Relaxed structures from a DFT study of Si on As's site at the As core of the 90° Shockley partial in AlAs (F-43m)

They can include metastable forms and reference structures, such as a clean host or a free molecule. Learned potentials proposed many of the starting structures, and made any amorphous part.

The defect in the dipole's cell (Al288As287Si, charge -1), relaxed in r2SCAN:
576
Lattice="19.6482 -19.728 0.0167 22.0094 19.728 -0.0284 0 0 16.0645" pbc="T T T"
Al 22.73 -16.025 0.012
As 15.677 -13.561 0.01
As 22.632 -13.562 0.007
Al 18.003 -12.737 0.011
As 10.99 -10.262 0.022
As 17.978 -10.271 0.008
Al 20.301 -9.451 0.006
As 20.342 -6.988 0.006
As 27.232 -7.004 0.003
Al 22.662 -6.161 0.003
Al 29.541 -6.208 0.024
Al 8.611 -6.122 0.017
As 29.625 -3.752 0.02
As 36.266 -3.789 -0.002
As 8.518 -3.666 0.018
As 22.796 -3.697 0
Al 3.812 -2.862 0.01
Al 18.215 -2.87 0.001
As 18.585 -0.427 -0.006
Al 1.098 0.416 0.013
Al 7.931 0.403 0.038
As 35.464 2.82 0.008
As 21.2 2.875 -0.004
Al 23.531 3.713 -0.006
Al 37.783 3.699 -0.015
Al 16.69 3.756 -0.001
As 30.652 6.124 0.037
As 16.756 6.197 0.007
As 23.639 6.173 0
Al 19.052 7.003 0.001
Al 25.97 6.989 0.005
Al 32.99 6.974 0.004
As 12.155 9.42 -0.01
As 19.067 9.454 0.006
As 26.002 9.454 0.001
Al 14.457 10.218 0.028
Al 21.367 10.284 -0.003
Al 28.328 10.283 0.012
As 21.322 12.744 -0.007
As 28.299 12.749 -0.006
Al 16.712 13.494 -0.001
Al 23.628 13.569 -0.011
As 23.51 16.028 -0.024
Al 18.872 16.833 -0.023
As 3.436 -0.416 0.071
Al 30.65 3.637 0.093
As 14.427 12.659 0.073
Al 31.938 -2.944 0.227
Al 13.978 0.614 0.251
Si 32.511 -0.608 0.771
Al 11.652 0.605 1.36
As 34.746 -0.603 1.768
As 12.261 -3.574 1.858
Al 24.38 0.426 1.936
As 10.97 2.932 1.921
As 16.972 -16.847 2.011
Al 19.284 -16.018 2.017
As 19.172 -13.559 2.016
As 26.065 -13.526 1.991
Al 14.475 -12.763 2.019
Al 21.484 -12.738 2.014
As 14.476 -10.278 2.014
As 21.452 -10.278 2.011
As 28.337 -10.279 1.997
Al 30.653 -9.523 2.01
Al 9.83 -9.396 2.034
Al 16.813 -9.448 2.017
Al 23.759 -9.449 2.011
As 30.644 -7.092 2.016
As 16.857 -6.978 2.021
As 23.79 -6.992 2.009
As 9.843 -6.903 2.023
Al 19.196 -6.16 2.015
Al 26.101 -6.184 2.006
Al 12.194 -6.058 1.953
As 5.03 -3.668 2.026
As 19.334 -3.697 2.019
As 26.2 -3.723 2.001
Al 35.138 -3.016 2.024
Al 21.675 -2.86 2.004
Al 28.509 -2.925 2.006
Al 14.705 -2.816 1.986
As 28.84 -0.468 1.959
As 22.027 -0.41 1.987
Al 17.549 0.408 2.033
Al 39.313 0.424 1.969
As 4.227 2.87 1.999
As 17.771 2.868 2.007
As 24.7 2.877 1.992
Al 34.18 3.576 2.018
Al 20.074 3.705 2.008
Al 27.07 3.678 2.002
Al 6.49 3.754 1.963
Al 13.236 3.794 1.971
As 34.149 6.082 2.002
As 13.297 6.229 2.006
As 20.181 6.164 2.01
As 27.145 6.151 2.009
Al 8.715 7.01 1.957
Al 15.605 6.986 2.015
Al 22.49 7 2.008
Al 29.49 6.966 2.049
As 15.613 9.428 2.032
As 22.523 9.462 2.007
As 29.516 9.454 2.021
Al 17.906 10.255 2.015
Al 24.84 10.291 2.007
As 17.864 12.708 2.015
As 24.81 12.756 2
Al 20.152 13.551 2.002
Al 27.131 13.596 2.004
As 20.033 16.008 1.987
Al 22.319 16.85 1.983
As 21.988 19.304 1.984
Al 32.936 -6.302 2.126
Al 7.357 -2.79 2.059
As 15.274 -0.422 2.064
Al 4.643 0.423 2.054
As 7.024 -0.342 2.178
As 31.756 2.791 2.154
As 32.891 -3.881 2.257
Al 31.114 0.376 2.448
As 11.797 -0.388 3.676
Al 35.738 0.395 3.849
Al 11.203 -2.759 3.928
As 38.124 -0.422 3.931
Al 27.701 0.415 3.906
Al 9.867 3.786 3.95
As 20.441 -16.852 4.023
Al 22.742 -16.025 4.027
As 15.676 -13.568 4.021
As 22.63 -13.568 4.022
Al 18.002 -12.742 4.022
Al 24.929 -12.743 4.015
As 10.992 -10.272 4.035
As 17.98 -10.278 4.02
As 24.886 -10.291 4.016
Al 20.302 -9.457 4.019
Al 27.19 -9.494 4.008
Al 13.317 -9.4 4.014
As 27.187 -7.054 4.015
As 20.344 -6.995 4.018
As 13.339 -6.909 3.994
Al 29.503 -6.332 4.021
Al 22.661 -6.163 4.015
Al 15.699 -6.122 4.026
Al 8.685 -6.004 4.034
As 29.491 -3.914 4.005
As 36.282 -3.773 4.045
As 15.804 -3.655 4.036
As 22.789 -3.704 4.011
As 8.715 -3.488 4.039
Al 3.791 -2.871 4.024
Al 18.189 -2.853 4.023
Al 25.109 -2.879 4.005
As 3.443 -0.419 4.017
As 25.397 -0.423 3.984
Al 1.121 0.421 3.998
Al 14.094 0.39 4.038
Al 20.924 0.421 4.027
As 28.215 2.842 4.036
As 35.45 2.848 4.002
As 14.326 2.863 3.965
As 21.214 2.875 4.012
As 7.566 3.013 3.997
Al 16.625 3.685 4.007
Al 23.544 3.709 4.004
Al 37.786 3.694 3.984
As 16.724 6.144 4.021
As 9.859 6.23 3.96
As 23.652 6.175 4.011
Al 12.157 7.015 4.008
Al 19.026 6.972 4.016
Al 25.982 7.002 4.013
Al 32.991 6.962 4.015
As 19.054 9.429 4.018
As 12.151 9.45 4.017
As 26.024 9.476 4.012
Al 14.466 10.204 4.049
Al 21.355 10.27 4.015
Al 28.355 10.325 4.021
As 21.314 12.73 4.009
As 28.361 12.812 4.007
Al 16.719 13.502 4.033
Al 23.619 13.56 4.005
As 23.496 16.017 3.993
Al 18.876 16.853 3.988
As 18.582 -0.411 4.08
Al 30.627 3.632 4.143
As 30.647 6.118 4.084
As 14.449 12.636 4.091
Al 31.707 -3.037 4.249
Al 8.046 0.613 4.271
As 31.173 -0.622 4.797
Al 10.368 0.601 5.383
As 28.87 -0.617 5.792
As 34.81 -0.478 5.915
Al 39.304 0.419 5.936
As 10.98 2.935 5.936
As 16.956 -16.852 6.023
Al 19.276 -16.026 6.03
As 19.165 -13.565 6.032
As 26.064 -13.525 6.038
Al 14.511 -12.724 6.029
Al 21.479 -12.746 6.031
As 14.492 -10.252 6.018
As 21.444 -10.285 6.03
As 28.339 -10.277 6.018
Al 23.751 -9.459 6.022
Al 30.649 -9.501 6.043
Al 9.831 -9.4 6.042
Al 16.826 -9.44 6.027
As 16.87 -6.978 6.021
As 23.775 -7.005 6.025
As 9.842 -6.907 6.038
Al 19.205 -6.161 6.025
Al 26.086 -6.214 6.024
Al 12.191 -6.059 6.022
As 26.159 -3.763 6.024
As 5.007 -3.698 6.024
As 19.342 -3.703 6.021
As 12.251 -3.572 6.023
Al 28.469 -3.037 6.004
Al 21.68 -2.866 6.022
Al 35.123 -2.943 6.033
Al 7.321 -2.807 6.03
As 22.037 -0.418 6.03
Al 24.354 0.439 6.009
As 4.217 2.876 6.025
As 17.748 2.864 6.02
As 24.682 2.889 6.021
Al 13.268 3.724 5.981
Al 20.063 3.693 6.016
Al 27.037 3.706 6.018
Al 34.277 3.689 6.043
Al 6.49 3.755 6.03
As 13.292 6.177 6.002
As 20.174 6.156 6.022
As 27.134 6.171 6.03
As 34.196 6.158 6.023
Al 8.717 7.006 5.98
Al 15.595 6.968 6.031
Al 22.487 6.989 6.018
As 22.519 9.452 6.02
As 29.51 9.47 6.037
Al 17.908 10.238 6.028
Al 24.836 10.278 6.019
As 17.876 12.687 6.028
As 24.8 12.74 6.012
Al 20.157 13.553 6.016
Al 27.119 13.575 6.01
As 20.038 16.015 5.998
Al 22.325 16.857 6
As 22.009 19.316 5.977
As 30.642 -7.064 6.051
Al 32.944 -6.295 6.106
Al 14.665 -2.793 6.063
As 6.75 -0.409 6.103
Al 4.476 0.414 6.063
Al 17.381 0.417 6.073
Al 29.477 6.991 6.065
As 15.611 9.414 6.054
As 32.904 -3.857 6.189
As 14.995 -0.348 6.186
As 31.945 2.831 6.168
Al 32.589 0.442 6.476
As 10.222 -0.405 7.682
Al 10.838 -2.784 7.937
Al 27.943 0.417 7.919
Al 35.956 0.393 7.881
As 20.433 -16.853 8.04
Al 22.732 -16.024 8.044
As 15.679 -13.557 8.042
As 22.633 -13.561 8.04
Al 18.006 -12.735 8.042
Al 24.923 -12.701 8.032
As 17.978 -10.27 8.04
As 24.898 -10.251 8.032
Al 20.302 -9.451 8.038
Al 27.21 -9.456 8.026
Al 13.325 -9.427 8.032
As 13.368 -6.953 8.009
As 20.342 -6.987 8.039
As 27.23 -7.002 8.035
Al 22.662 -6.161 8.035
Al 8.611 -6.122 8.05
Al 15.719 -6.147 8.032
As 36.274 -3.796 8.024
As 15.853 -3.691 8.028
As 22.795 -3.697 8.034
Al 3.813 -2.862 8.043
Al 18.214 -2.87 8.034
Al 25.119 -2.864 8.026
As 18.584 -0.427 8.027
As 25.558 -0.417 7.958
As 38.264 -0.434 7.974
Al 1.103 0.417 8.046
Al 20.902 0.423 8.017
As 35.473 2.831 8.039
As 7.629 2.879 8.011
As 21.199 2.876 8.029
As 28.245 2.86 8.006
As 14.406 3.012 8.016
Al 23.529 3.714 8.027
Al 37.797 3.706 8.017
Al 9.885 3.766 7.951
Al 16.691 3.754 8.031
As 9.855 6.209 7.983
As 16.757 6.195 8.039
As 23.637 6.174 8.032
Al 12.162 6.982 8.011
Al 19.053 7.002 8.033
Al 25.967 6.991 8.038
Al 32.99 6.971 8.034
As 12.155 9.421 8.022
As 19.069 9.453 8.039
As 26.001 9.455 8.033
Al 21.368 10.283 8.029
Al 28.327 10.286 8.044
As 21.324 12.742 8.025
As 28.299 12.75 8.027
Al 16.718 13.484 8.029
Al 23.63 13.569 8.021
As 23.513 16.027 8.009
Al 18.881 16.829 8.009
As 10.99 -10.265 8.054
Al 29.541 -6.216 8.054
As 8.518 -3.666 8.05
As 29.605 -3.749 8.05
As 3.44 -0.415 8.105
Al 7.931 0.403 8.07
Al 30.642 3.631 8.127
As 30.652 6.117 8.069
Al 14.457 10.217 8.06
As 14.428 12.663 8.104
Al 31.925 -3.021 8.26
Al 13.978 0.614 8.284
As 32.472 -0.611 8.771
Al 11.654 0.605 9.391
As 34.773 -0.615 9.782
As 12.26 -3.575 9.891
As 16.976 -16.843 10.045
Al 19.289 -16.015 10.05
As 19.174 -13.557 10.048
As 26.066 -13.525 10.023
Al 21.486 -12.737 10.046
As 14.476 -10.278 10.046
As 21.453 -10.277 10.044
As 28.338 -10.278 10.03
Al 30.654 -9.524 10.043
Al 16.813 -9.448 10.05
Al 23.76 -9.448 10.044
As 30.643 -7.09 10.049
As 23.791 -6.991 10.042
Al 19.196 -6.16 10.048
Al 26.102 -6.184 10.04
Al 12.193 -6.059 9.985
As 26.2 -3.722 10.034
Al 21.674 -2.86 10.038
Al 14.704 -2.816 10.018
As 28.852 -0.474 9.978
As 22.025 -0.41 10.022
Al 24.376 0.428 9.971
Al 39.318 0.431 10.001
As 4.227 2.87 10.032
As 10.97 2.931 9.953
As 17.771 2.868 10.04
As 24.698 2.879 10.025
Al 20.073 3.705 10.042
Al 27.067 3.681 10.036
Al 6.49 3.755 9.995
Al 13.237 3.793 10.003
As 34.149 6.083 10.035
As 13.297 6.229 10.037
As 20.181 6.164 10.043
As 27.144 6.152 10.041
Al 8.715 7.01 9.99
Al 15.606 6.985 10.046
Al 22.489 7 10.042
As 22.523 9.463 10.04
Al 17.908 10.253 10.047
Al 24.84 10.292 10.04
As 17.866 12.706 10.048
As 24.81 12.756 10.034
Al 20.155 13.548 10.034
Al 27.131 13.597 10.037
As 20.036 16.006 10.02
Al 22.322 16.85 10.016
As 21.989 19.305 10.016
Al 14.477 -12.762 10.052
Al 9.83 -9.397 10.066
As 16.857 -6.978 10.053
As 9.843 -6.904 10.055
As 5.031 -3.667 10.059
As 19.334 -3.697 10.052
Al 35.148 -3.048 10.052
Al 28.509 -2.933 10.053
Al 7.357 -2.79 10.092
As 15.274 -0.422 10.097
Al 4.646 0.424 10.087
Al 17.549 0.408 10.066
Al 34.197 3.582 10.053
Al 29.489 6.967 10.079
As 15.614 9.427 10.062
As 29.515 9.454 10.051
Al 32.935 -6.306 10.155
As 7.026 -0.342 10.211
As 31.765 2.781 10.183
As 32.889 -3.87 10.299
Al 31.087 0.403 10.521
As 11.796 -0.388 11.708
As 38.117 -0.424 11.949
Al 27.714 0.412 11.94
Al 35.733 0.407 11.93
Al 24.929 -12.743 12.048
As 24.886 -10.29 12.049
Al 27.191 -9.493 12.042
Al 13.317 -9.4 12.047
As 27.189 -7.054 12.049
As 13.339 -6.909 12.026
Al 22.662 -6.162 12.048
As 29.498 -3.915 12.044
As 22.791 -3.703 12.044
Al 25.112 -2.878 12.041
Al 11.203 -2.758 11.96
As 3.444 -0.419 12.048
As 25.407 -0.421 12.011
Al 1.123 0.422 12.03
As 14.326 2.863 11.997
As 21.214 2.876 12.045
As 35.45 2.855 12.041
As 7.565 3.013 12.03
Al 16.624 3.686 12.039
Al 23.543 3.71 12.038
Al 37.79 3.697 12.019
Al 9.867 3.783 11.982
As 9.858 6.228 11.992
As 23.652 6.176 12.044
Al 12.156 7.014 12.04
Al 19.026 6.973 12.049
Al 25.982 7.002 12.047
As 12.15 9.449 12.05
As 26.025 9.476 12.044
Al 21.354 10.27 12.048
As 21.314 12.729 12.042
As 28.361 12.812 12.039
Al 23.619 13.56 12.038
As 23.496 16.017 12.026
Al 18.874 16.85 12.019
As 20.442 -16.851 12.056
Al 22.743 -16.024 12.06
As 15.677 -13.567 12.055
As 22.63 -13.567 12.054
Al 18.003 -12.741 12.055
As 10.993 -10.272 12.067
As 17.98 -10.278 12.053
Al 20.303 -9.456 12.052
As 20.345 -6.995 12.05
Al 29.506 -6.334 12.059
Al 15.699 -6.122 12.059
Al 8.685 -6.004 12.067
As 36.279 -3.773 12.084
As 15.805 -3.655 12.069
As 8.715 -3.488 12.071
Al 3.791 -2.871 12.057
Al 18.188 -2.853 12.056
As 18.582 -0.411 12.113
Al 14.093 0.391 12.07
Al 20.923 0.421 12.061
As 28.218 2.841 12.064
As 16.724 6.145 12.053
As 30.647 6.119 12.108
Al 32.992 6.962 12.052
As 19.054 9.43 12.052
Al 14.466 10.204 12.077
Al 28.355 10.324 12.052
As 14.448 12.636 12.119
Al 16.718 13.501 12.064
Al 30.63 3.635 12.182
Al 31.712 -3.036 12.314
Al 8.047 0.613 12.304
As 31.214 -0.61 12.846
Al 10.368 0.603 13.415
As 28.893 -0.621 13.816
As 34.791 -0.482 13.956
Al 24.361 0.438 14.039
Al 39.298 0.418 13.97
As 10.981 2.936 13.969
Al 13.268 3.725 14.014
Al 20.063 3.694 14.049
As 13.292 6.177 14.034
Al 8.717 7.004 14.013
As 24.8 12.74 14.044
Al 20.154 13.555 14.048
Al 27.119 13.574 14.042
As 20.034 16.016 14.031
Al 22.322 16.858 14.031
As 22.005 19.316 14.004
As 16.955 -16.853 14.057
Al 19.274 -16.027 14.062
As 19.165 -13.566 14.065
As 26.063 -13.526 14.07
Al 14.511 -12.723 14.064
Al 21.479 -12.746 14.063
As 14.492 -10.251 14.051
As 21.444 -10.285 14.062
As 28.338 -10.279 14.051
Al 23.752 -9.459 14.055
Al 30.648 -9.504 14.076
Al 9.831 -9.4 14.074
Al 16.827 -9.44 14.06
As 30.64 -7.069 14.087
As 16.87 -6.977 14.054
As 23.777 -7.004 14.058
As 9.842 -6.907 14.071
Al 32.943 -6.301 14.138
Al 19.205 -6.161 14.057
Al 26.088 -6.213 14.059
Al 12.191 -6.059 14.055
As 26.165 -3.761 14.056
As 5.007 -3.699 14.056
As 19.343 -3.703 14.053
As 12.251 -3.571 14.055
Al 28.48 -3.041 14.051
Al 21.682 -2.866 14.054
Al 35.108 -2.939 14.071
Al 7.321 -2.807 14.062
Al 14.665 -2.793 14.095
As 6.75 -0.409 14.135
As 22.042 -0.418 14.06
Al 4.475 0.413 14.095
Al 17.38 0.417 14.105
As 4.217 2.875 14.058
As 17.747 2.864 14.052
As 24.685 2.888 14.052
Al 27.041 3.702 14.053
Al 34.264 3.69 14.084
Al 6.49 3.754 14.063
As 20.174 6.156 14.055
As 27.136 6.169 14.06
As 34.197 6.16 14.058
Al 15.594 6.97 14.063
Al 22.487 6.989 14.051
Al 29.479 6.989 14.096
As 15.609 9.415 14.084
As 22.519 9.452 14.053
As 29.511 9.469 14.067
Al 17.906 10.241 14.061
Al 24.836 10.278 14.052
As 17.872 12.691 14.062
As 32.902 -3.877 14.234
As 14.994 -0.348 14.218
As 31.935 2.841 14.188
Al 32.571 0.451 14.61
As 10.223 -0.405 15.714
Al 35.94 0.368 15.94
As 13.368 -6.952 16.041
Al 10.838 -2.784 15.969
As 25.565 -0.418 15.986
As 38.262 -0.433 16.002
Al 20.904 0.423 16.047
Al 27.956 0.414 15.955
As 7.629 2.878 16.044
As 28.251 2.86 16.037
As 14.406 3.013 16.048
Al 9.884 3.766 15.984
As 9.855 6.209 16.015
Al 12.161 6.982 16.044
As 20.431 -16.854 16.073
Al 24.922 -12.702 16.064
As 24.897 -10.252 16.065
Al 27.209 -9.456 16.058
Al 13.326 -9.426 16.064
Al 15.719 -6.147 16.064
As 15.854 -3.691 16.06
Al 25.121 -2.864 16.057
